Computed values

| Crystal | Symmetry | Case | Functional | Remark | Result |
|---|---|---|---|---|---|
| amorphous SiO₂ with 4.1 OH/nm² | - | bis(ethylcyclopentadienyl)ruthenium adsorbed on a full inhibitor layer of bis(dimethylamino)dimethylsilane (bound by SiMe2(NMe2)2 + H* → SiC4H12N* + C2H7N; 2.1 per nm²), in-plane cell area 1.45 nm² | rev-vdW-DF2//r²SCAN+rVV10 | not checked against measurements; one patch of a glass that a learned potential made; the slab has a lower form | molecular adsorption energy (negative if bound) -0.75 eV |
| P42/nmc ZrO₂ with 12.5 cation% Ge layered plane by plane into adjacent cation planes normal to the polar phase's b-axis | - | unstrained Zr₂₈Ge₄O₆₄ supercell | r²SCAN+rVV10 | - | V/N_cation 32.96 Å3 |
| dissociation of adsorbed CN into C* and N* on Mo(110) | - | - | rev-vdW-DF2 | - | length of the breaking C-N bond in the transition state 1.88 Å; abs(ν_imag) at the TS, rigid slab 510 cm^-1; Q_ads^TS (Bader, net) -1.81 e; change in forward activation energy on including zero-point energy -0.07 eV |
| single Al atom on free-standing monolayer 1H-MoS₂ doped with O at both S sites of one column | - | - | r²SCAN+rVV10 | not checked against measurements | through-plane migration barrier across the sheet from the landing site 3.61 eV |
| interstitial H in amorphous In-Ga-Zn oxide (In:Ga:Zn = 3:1:2) | - | 168-atom sample no. 5 | HSE06 + transition-state theory with r²SCAN prefactors | a learned potential made the glass; the activation energy is too high, to judge by measurements; the highest saddle's energy is only estimated | diffusion activation energy of the defect (charge state +1, 100–400 °C) 1.15 eV; log10 of the diffusion pre-exponential factor D0 in cm²/s, charge state +1, 100 to 400 °C -1.4 |
| amorphous Ga2O3 | - | O atom (neighbours Ga at 1.83 Å (which has 4 O), Ga at 1.85 Å (4 O), Ga at 1.99 Å (4 O); 2.99 Å from the defect) at an O vacancy holding one H (charge 0; as H on metal; the missing O was bonded to 3 Ga; nearest metals Ga at 1.9 Å, Ga at 2.0 Å, Ga at 2.4 Å, Ga at 3.4 Å and Ga at 3.6 Å) | HSE06 on r²SCAN geometries | a learned potential made the glass; it may ionize in a larger cell; this form is never the stable one in HSE06 | integrated s spin density within the atom's PAW sphere 0.021 electrons; p component of the local spin magnetization in the PAW sphere 0.027 electrons |
| (110)-oriented silicon terminated with one hydrogen per topmost surface atom | - | GeH4 adsorbed, in-plane cell area 1.25 nm² | ωB97M-V//r²SCAN+rVV10 | not checked against measurements | molecular adsorption energy (negative if bound) -0.20 eV |
| low-density amorphous InGaZnO₄ (5.53 g/cm³) | - | Zn atom (bonded to 4 O at 1.93 to 2.07 Å) (the lower in coupling of 2 such), no defects, quench #7 | HSE06 on r²SCAN geometries | such values missed their lab check; a learned potential made the glass | electric quadrupole interaction constant C_Q(⁶⁷Zn) 19.5 MHz |
| hydroxylated monoclinic ZrO2(-111), with 4.5 bridging OH per nm² | - | cell's unreacted O-H bonds (1, held in place) around the step O-H* + HfCl4 → O-HfCl3* + HCl, 1.3 nm² cell | PBEsol Born charges | not checked against measurements; the product may have lower forms; rough, from few k-points | summed IR stretch intensity (after the step, E ⊥ surface) 6 km/mol |
| gas-phase dissociative electron attachment e⁻ + Ta(O)Me2 → Ta(O)Me⁻ + CH3 | - | - | PBE0-D3(BJ)//ωB97X-D3(BJ) | not checked against measurements | thermodynamic threshold energy at 0 K 2.19 eV |
| W₂NiB₂ | Immm | structure optimized with r2SCAN, axes chosen so that c > b > a | PBEsol + Boltzmann transport with a constant mean free path | the same calculation in r2SCAN missed its lab check | 295 K ordinary Hall coeff. (low field, B along a, − for electrons, + for holes) 6.95 ×10⁻¹⁰ m³/C; low-field ordinary Hall constant at 295 K for a field applied along the b direction (positive if hole-like) -4.70 ×10⁻¹⁰ m³/C; low-field ordinary Hall coefficient RH at 295 K for B ∥ c 4.27 ×10⁻¹⁰ m³/C; direction-averaged ordinary low-field Hall coefficient RH at 295 K (negative for electrons) 2.17 ×10⁻¹⁰ m³/C |
| Pd₂Si | P6̄2m | Si excess of 0.2 at.% | PBEsol + dilute-defect thermodynamics | the same calculation in r2SCAN missed its lab check on diffusion in compounds; a lower path may exist; the crystal distorts easily, so it may depend on the cell | effective activation energy for Si-vacancy-mediated diffusion in the basal plane at 300 °C (formation + migration) 4.59 eV; apparent basal-plane diffusion activation energy at 300 °C, Si antisite–vacancy complex mechanism, formation plus migration 2.57 eV; basal-plane apparent activation energy for diffusion by the Si interstitial mechanism at 300 °C, formation plus migration 3.35 eV |
| the reaction SiCl3F* → SiCl3* + F* on Si-terminated tetragonal MoSi2(112) | - | - | harmonic transition-state theory on RPBE//rev-vdW-DF2 | the reactant is unbound in this method, so this means little | log10 of the rate constant of the forward reaction in s⁻¹ at 200 °C -2.0; log10 of the rate constant of the forward reaction in s⁻¹ at 300 °C 0.5; log10 of the rate constant of the forward reaction in s⁻¹ at 400 °C 2.2 |
| Ru(CH₃)F₄* + H* → RuF₄* + CH₄* step on the (0001) surface of Ru | - | - | r²SCAN+rVV10//rev-vdW-DF2 | this method puts whole depositions too far uphill | surface reaction energy ΔE, each adsorbate in its own cell 0.16 eV |
| NH₂/NH-terminated amorphous Si₃N₄ (4.3 NH₂/nm², 4.3 NH/nm²) | - | reaction [C4H8O]* + Mo(PhEt)2 → [C4H8O]Mo(PhEt)* + PhEt (Mo(PhEt)2 = bis(ethylbenzene)molybdenum) at a full inhibitor layer of butanal (bound by butanal → C4H8O*; 0.9 per nm²), in-plane cell area 1.16 nm², pressure of the gas 10 Pa | transition-state theory on rev-vdW-DF2//r²SCAN+rVV10 | not checked against measurements; crowded by its periodic images; from a constrained structure, not a true saddle; its edge-sharing tetrahedra may be unusually reactive; one patch of a glass that a learned potential made; the slab has a lower form; with estimated vibrations | log10 of the site-normalised net rate (s⁻¹) at 150 °C, parallel reactions not considered -18.4; log10 of the site-normalised net rate (s⁻¹) at 250 °C, parallel reactions not considered -15.5; log10 of the site-normalised net rate (s⁻¹) at 350 °C, parallel reactions not considered -13.5 |
| the gas-phase dissociative ionization e⁻ + GaH3 → GaH2⁺ + H + 2 e⁻ | - | - | r²SCAN-D4//ωB97X-D3(BJ) | not checked against measurements | thermodynamic threshold energy at 0 K 10.47 eV |
| the second transition state in the aqueous oxidation of the Si-Ge bond of Si(GeH3)F2-GeH3 (a cluster model of SiGe) by HO2⁻ | - | 3 further explicit waters, etchant at 1 mol/L, multistep oxidation; at this point: Ge-O forms, Si-Ge breaks, O-O breaks and H transfer | ωB97M-V/SMD//B3LYP-D4 | - | Wiberg bond index of the Si–Ge bond to the leaving group 0.61; q_IAO(central Si) 1.41 e; leaving Ge atom charge (IAO) 0.09 e |
| O-covered Ir(111) (0.25 ML, fcc sites, 2×2) | - | Mo atom (bonded to 6 F, and to O of the surface) of intact adsorbed MoF6, 0.98 nm⁻² coverage | PBEsol ΔSCF on r²SCAN+rVV10 geometries | its lab check passed, but had no case like this; partly dissociated, with a bond stretched by over 18%; its calibration, in a metal, may not carry over; a bond of the surface opens; less sure for a transition metal in a compound | Mo 3d5/2 BE (vs. EF, one-point calibration to experiment) 231.38 eV |
| amorphous mixed oxide of indium, gallium and zinc in the atomic proportions 1:4:1 | - | Ga atom (bonded to 5 O; to 4 O without the defect; 3.91 Å from the defect) at an O vacancy (charge 0; the missing O was bonded to 3 Ga; nearest metals Ga at 1.4 Å, Ga at 1.6 Å, Ga at 2.1 Å, Ga at 2.8 Å and Ga at 3.4 Å) | r2SCAN | not checked against measurements; a learned potential made the glass; with the core hole its sign may differ | initial-state Ga 1s binding energy relative to the average for gallium in the defect-free film 0.11 eV; change in the atom's initial-state Ga 1s binding energy on introducing the defect 0.21 eV |
| gas-phase dissociative electron attachment e⁻ + GeCl2(OMe2) → GeCl(OMe2) + Cl⁻ | - | - | ωB97M-V//ωB97X-D3(BJ) | not checked against measurements | thermodynamic threshold energy at 0 K 0.57 eV |
| monolayer SnSe in the SnS structure | - | in a form with the polar displacement along the diagonal, on its own relaxed lattice | r2SCAN | not checked against measurements | total-energy difference E − E(polar) 27.22 meV per 4-atom cell |
| wurtzite AlN | P6₃mc | defect pair of a nitrogen vacancy and an aluminum vacancy, charge +1, spin 1/2, about C1 symmetry, nucleus: Al with 4 N at 1.87 to 1.89 Å, 1.88 Å from the atom with the most spin | HSE06 | the isotropic part lacks core polarization | principal ²⁷Al hyperfine coupling of smallest magnitude -22.1 MHz; principal ²⁷Al hyperfine coupling of second-largest magnitude -27.0 MHz; largest-magnitude principal value of the ²⁷Al hyperfine tensor -27.6 MHz |
| gas-phase reaction CaCp2 + H2O → CaCp(OH) + CpH | - | - | ωB97M(2)//PBE0-D3(BJ) | not checked against measurements | reaction enthalpy change, ΔH_rxn (298 K) 65.4 kJ mol⁻¹ |
| wurtzite Al0.67Sc0.33N with In on 4.17% of the cation sites | - | stress-free, one quasi-random Al30Sc16In2N48 cell | r2SCAN | - | κ⊥ (static, perpendicular to c, fixed strain) 9.60; low-frequency dielectric constant for E ∥ c, clamped cell 12.99 |
| 4H-SiC | P6₃mc | cobalt in an interstitial position, 4H polytype, charge 0, spin 1/2, about Cs symmetry, nucleus: Si with 4 C at 1.86 to 1.98 Å and 1 Co at 2.24 Å, 2.24 Å from the atom with the most spin | DD-PBE0 on HSE06 geometries | this charge is never the stable one; the isotropic part lacks core polarization | ²⁹Si isotropic hf coupling (Axx + Ayy + Azz)/3 10.9 MHz; b(²⁹Si) (A∥ = a + 2b) -0.13 MHz |
| amorphous Al2O3 with 7.2 F per nm² | - | surface Al atom (bonded to 2 F and 2 O, and to Cl of the adsorbate; 0.1 Å below the adsorbate-free surface's top heavy atom) beside intact adsorbed BCl3, coverage 0.90 per nm² | HSE06 ΔSCF on r²SCAN+rVV10 geometries | its lab check passed, but had no case like this; one small patch, and a learned potential made the glass; the surface is metastable, as it has a lower form; partly dissociated, with a bond stretched by over 18%; its calibration, in a metal, may not carry over; at best metastable, as a reacted form is lower; a bond of the surface opens | BE(Al 2p3/2) relative to E_vac of the surface prior to adsorption (single-line experimental calibration) 81.35 eV |
| amorphous TiO2 with 4.1 OH per nm² | - | reaction O-H* + Hf(NMe2)4 → O-Hf(NMe2)3* + HNMe2 (Hf(NMe2)4 = tetrakis(dimethylamido)hafnium) at a full inhibitor layer of butanethiol (bound by BuSH + OH* → C4H9S* + H2O; 2.7 per nm²), 1.46 nm² cell | r²SCAN+rVV10 | not checked against measurements; a lower path may exist; a surface atom is drawn up, over an unknown barrier; from a constrained structure, not a true saddle; one patch of a glass that a learned potential made; the top may be a constrained point on the way into the layer | ΔE‡ relative to the separated reactants -0.52 eV; transition-state destabilization by the inhibitor (positive if raised), inhibited minus uninhibited surface at their respective best sites 1.67 eV |
| Cu(111) with 1.1 Cl per nm² on its terrace | - | etch step *Cu + *Cl → CuCl(g) (the Cu is an adatom, and takes Cl from the terrace), 0.88 nm² cell | RPBE//r²SCAN+rVV10 | not checked against measurements; a higher saddle may lie on the way | kinetic barrier 0.08 eV; reverse activation energy from the adsorbed products 0.26 eV; largest cumulative energy rise from any state to a later one on the reaction and desorption pathway 1.62 eV |
| gas-phase dissociative electron attachment e⁻ + InH(OiPr) → InH⁻ + OiPr | - | - | ωB97M-V//ωB97X-D3(BJ) | not checked against measurements | thermodynamic threshold energy at 0 K 1.61 eV |
| amorphous mixed oxide of indium, gallium and zinc in the atomic proportions 2:1:2 | - | O atom (bonded to 3 In and 1 Ga; 3.19 Å from the defect) at an O vacancy (charge +2; the missing O was bonded to 3 In and 1 Zn; nearest metals In at 2.1 Å, Zn at 2.1 Å, In at 2.3 Å, In at 2.7 Å and In at 3.3 Å) | LAK on r²SCAN geometries | such values missed their lab check; a learned potential made the glass | ¹⁷O quadrupole coupling C_Q (eQV_zz/h) -4.09 MHz |
| reaction NH₂* + O* → NH* + OH* on the N/Ti-terminated TiN(100) surface | - | - | RPBE//rev-vdW-DF2 | - | Ea relative to separately adsorbed reactants 0.81 eV |
| polar Pca2₁ Hf₀.₅Zr₀.₅O₂ with cation-site fractions of 6.25% Lu and 6.25% Ta | - | cell relaxed to zero stress, single Hf₁₄Zr₁₄Lu₂Ta₂O₆₄ SQS, lowest-energy polarization inversion path found with no imposed uniformity, 32 f.u. | PBEsol | not checked against measurements; its saddle is one of uniform reversal | energy barrier for polarization reversal 51.1 meV per formula unit |